formula	space group	theory	result
RbCdCo2Br8	R-3	r2SCAN+U+rVV10	cell volume per atom 30 A^3/atom
Sr2CrSbO6	C2/m	HSE	computed band-gap energy 3.4 eV